Calculated properties

1. Ir₂Si (space group #62), substitutional Bi on the Ir site (site 1 of 2), 1 out of 16: r2SCAN mean density of states in a window of roughly ±0.4 eV centred on EF 0.498 states/eV per atom
2. Cu2InGaO4 (space group P-3m1): HSE06 calculated largest Eg near the Fermi energy 1.863 eV, calculated ε(lowest unoccupied) − ε(highest occupied) 1.863 eV